Calculations on LiCaFeO₃ (lithium calcium iron oxide) (C2) with r²SCAN0 yield a maximum spin magnetic moment on a single atom of 4.233 μ_B.
Calculations on CoGaB₂O₆ (R3̄) (FM ordering) with r2SCAN yield a maximum spin magnetic moment on a single atom of 3.073 μ_B.
With OFR2, we obtain for Co₂PdCu₂ intermetallic (C2/m) (moments aligned ↑↑↓) a maximum spin magnetic moment on a single atom of 1.677 μ_B and an energy relative to the state initialized with parallel spins of 152.0 meV per Co atom.
With PBEsol, we obtain for Cr₂AgS₄ (chromium silver sulfide) (Fd3̄m) (tetrahedral spin order) a maximum spin magnetic moment on a single atom of 2.522 μ_B and a total energy with respect to the solution started from parallel spins of 107.5 meV per Cr atom.
With rev-vdW-DF2+U, we obtain for CrBrI₂ (Ama2) (remark: not the ground state) a maximum spin magnetic moment on a single atom of 3.266 μ_B.
Calculations on BaV₃O₈ (barium vanadium oxide) (C2/m) (+2% biaxial strain parallel to (001)) with HSE06 yield a maximum spin magnetic moment on a single atom of 0.939 μ_B.
With r2SCAN, we obtain for NpH₃ (neptunium hydride) (P3̄m1) (+1.2% biaxial strain parallel to (0001)) (remark: doubtful: the result may have an error that comes from the set-up or the analysis) a maximum spin magnetic moment on a single atom of 2.967 μ_B.
Calculations on ludlockite PbFe₄As₁₀O₂₂ (-0.5% biaxial strain parallel to (001)) with r2SCAN (remark: not the ground state) yield a maximum spin magnetic moment on a single atom of 4.083 μ_B.